CoGa2Al6 (P-62m) by r²SCAN -> volume 15.6 Å³/atom
Zr2TaCo2 (Immm) by r²SCAN -> volume 16.9 Å³/atom
Sc3MgN (Cm) by r²SCAN -> volume 19.0 Å³/atom
CsUPuO6 (Imma) by r2SCAN+U -> volume 19.3 Å³/atom
LaMg5Ga2 (Immm) by r²SCAN -> volume 23.1 Å³/atom
PbAu2Cl8 (I422) by r2SCAN+rVV10 -> volume 26.4 Å³/atom
Li3PaHf2Se6 (C2/m) by r²SCAN -> volume 21.1 Å³/atom
NaTeI4 (I-4m2) by r2SCAN+rVV10 -> volume 39.0 Å³/atom
Sm3Os (Pnma) by r²SCAN -> volume 28.3 Å³/atom
Tl3Y2PuSe6 (C2/m) by r2SCAN+rVV10 -> volume 29.0 Å³/atom
Zr4CuGe (P4/mcc) by r²SCAN -> volume 19.7 Å³/atom
Sc5MgIr4 (P4/mmm) by r²SCAN -> volume 17.9 Å³/atom
C9H11N3O4 (P21) by r2SCAN+rVV10 -> volume 8.7 Å³/atom
FeNi5Zn2 (I4/mmm) by r²SCAN -> volume 11.2 Å³/atom
Ti4ZnSiN2 (P-6m2) by r²SCAN -> volume 12.6 Å³/atom
Ca10Al6Ge9 (R-3m) by r²SCAN -> volume 23.4 Å³/atom